bare (0001) face of cobalt, reaction Hf(NMe2)4 → Hf(NMe2)3* + NMe2* (Hf(NMe2)4 = tetrakis(dimethylamido)hafnium) at a full inhibitor layer of acetylacetone (enol) (bound by Hacac → C5H7O2* + ½ H2; 2.7 per nm²), less one molecule per cell,, supercell area 1.47 nm², p$_{gas}$ = 10 Pa / transition-state theory on rev-vdW-DF2//r²SCAN+rVV10 (remark: not checked against measurements; an unconfirmed saddle; the inhibitors move aside, over an unknown barrier; the product can fall back, so it assumes a further step that takes 1 s; with estimated vibrations) / log10(r$_{net}$ / s⁻¹) per site at 150 °C, competing reactions neglected -11.5 / log10(r$_{net}$ / s⁻¹) per site at 250 °C, competing reactions neglected -12.8 / log10(r$_{net}$ / s⁻¹) per site at 350 °C, competing reactions neglected -13.7
amorphous Si3N4 with 4.3 NH2 and 4.3 NH per nm², reaction [C2H3O2]* + Ru(chd)(CO)3 → [C2H3O2]Ru(chd)(CO)2* + CO (Ru(chd)(CO)3 = tricarbonyl(1,3-cyclohexadiene)ruthenium) at a full inhibitor layer of acetic acid (bound by AcOH + NH2* → C2H3O2* + NH3; 4.3 per nm²), less one molecule per cell,, 1.16 nm² cell, gas at 10 Pa / transition-state theory on rev-vdW-DF2//r²SCAN+rVV10 (remark: not checked against measurements; from a constrained structure, not a true saddle; its edge-sharing tetrahedra may be unusually reactive; one patch of a glass that a learned potential made; the separated products may be too high; the slab has a lower form; with estimated vibrations) / log10(r$_{net}$ / s⁻¹) per site at 150 °C, competing reactions neglected -15.7 / log10(r$_{net}$ / s⁻¹) per site at 250 °C, competing reactions neglected -12.7 / log10(r$_{net}$ / s⁻¹) per site at 350 °C, competing reactions neglected -10.7
amorphous SiO$_{2}$ with 4.1 OH/nm², reaction [C4H6O2]H* + RuO4 → [C4H6O2]ORuO2(OH)* at a full inhibitor layer of butanoic acid (bound by nPrCOOH + OH* → C4H7O2* + H2O; 3.4 per nm²), supercell area 1.45 nm², p$_{gas}$ = 10 Pa / transition-state theory on optB88-vdW//r²SCAN+rVV10 (remark: not checked against measurements; one patch of a glass that a learned potential made; the slab has a lower form; with estimated vibrations) / log10(r$_{net}$ / s⁻¹) per site at 150 °C, competing reactions neglected -4.4 / log10(r$_{net}$ / s⁻¹) per site at 250 °C, competing reactions neglected -3.4 / log10(r$_{net}$ / s⁻¹) per site at 350 °C, competing reactions neglected -2.9
amorphous WO$_{3}$ slab with a surface OH density of 4.1 per nm², modeling the native oxide on tungsten, reaction [C2H3O2]* + Hf(NMe2)4 → NMe2* + [C2H3O2]Hf(NMe2)3 (Hf(NMe2)4 = tetrakis(dimethylamido)hafnium) at a full inhibitor layer of acetic acid (bound by AcOH + OH* → C2H3O2* + H2O; 3.4 per nm²), supercell area 1.46 nm², p$_{gas}$ = 10 Pa / transition-state theory on optB88-vdW//r²SCAN+rVV10 (remark: not checked against measurements; from a constrained structure, not a true saddle; may be too low, as electrons probably enter the slab's coarsely sampled conduction band; one patch of a glass that a learned potential made; with estimated vibrations) / log10(r$_{net}$ / s⁻¹) per site at 150 °C, competing reactions neglected -11.0 / log10(r$_{net}$ / s⁻¹) per site at 250 °C, competing reactions neglected -9.7 / log10(r$_{net}$ / s⁻¹) per site at 350 °C, competing reactions neglected -9.0
amorphous HfO2 with 6.7 OH per nm², reaction O-H* + HfCl4 → O-HfCl3* + HCl at a full inhibitor layer of acetic acid (bound by AcOH + OH* → C2H3O2* + H2O; 6.7 per nm²), less one molecule per cell,, 1.19 nm² cell, gas at 10 Pa / transition-state theory on r²SCAN+rVV10 (remark: not checked against measurements; from a constrained structure, not a true saddle; one patch of a glass that a learned potential made; with estimated vibrations) / log10(r$_{net}$ / s⁻¹) per site at 150 °C, competing reactions neglected -4.2 / log10(r$_{net}$ / s⁻¹) per site at 250 °C, competing reactions neglected -0.9 / log10(r$_{net}$ / s⁻¹) per site at 350 °C, competing reactions neglected 0.4
bare (110) face of tungsten, reaction Hf(NMe2)4 → C8H23HfN4* + H* (by C-H scission; Hf(NMe2)4 = tetrakis(dimethylamido)hafnium) at a full inhibitor layer of aniline (bound by aniline → C6H6N* + ½ H2; 2.0 per nm²), supercell area 1.48 nm², p$_{gas}$ = 10 Pa / transition-state theory on r²SCAN+rVV10 (remark: not checked against measurements; assumes that the H is carried off; its electronic state is in doubt; with estimated vibrations) / log10(r$_{net}$ / s⁻¹) per site at 150 °C, competing reactions neglected 0.3 / log10(r$_{net}$ / s⁻¹) per site at 250 °C, competing reactions neglected -1.1 / log10(r$_{net}$ / s⁻¹) per site at 350 °C, competing reactions neglected -2.0
Ru(0001) with a (2×2) overlayer of 0.25 ML O in hcp hollow sites, reaction Ru(dmbd)(CO)3 → C9H9O3Ru* + H* (by C-H scission, on the surface's metal atoms; Ru(dmbd)(CO)3 = tricarbonyl(2,3-dimethylbutadiene)ruthenium), supercell area 1.01 nm², p$_{gas}$ = 10 Pa / transition-state theory on r²SCAN+rVV10 (remark: this method missed its lab check on sticking probabilities; assumes that the H is carried off; with estimated vibrations) / log10(r$_{net}$ / s⁻¹) per site at 150 °C, competing reactions neglected -7.7 / log10(r$_{net}$ / s⁻¹) per site at 250 °C, competing reactions neglected -3.7 / log10(r$_{net}$ / s⁻¹) per site at 350 °C, competing reactions neglected -1.0 / log10(r$_{net}$ / s⁻¹) per site at 450 °C, competing reactions neglected 0.9
bare (111) face of copper, reaction RuCp2 → C10H9Ru* + H* (by C-H scission; RuCp2 = bis(cyclopentadienyl)ruthenium) at a full inhibitor layer of ethanol (bound by EtOH → C2H5O* + ½ H2; 4.7 per nm²), less one molecule per cell,, supercell area 1.48 nm², p$_{gas}$ = 10 Pa / transition-state theory on rev-vdW-DF2//r²SCAN+rVV10 (remark: not checked against measurements; an unconfirmed saddle; assumes that the H is carried off; the inhibitors move aside, over an unknown barrier; with estimated vibrations) / log10(r$_{net}$ / s⁻¹) per site at 150 °C, competing reactions neglected -13.7 / log10(r$_{net}$ / s⁻¹) per site at 250 °C, competing reactions neglected -11.0 / log10(r$_{net}$ / s⁻¹) per site at 350 °C, competing reactions neglected -9.2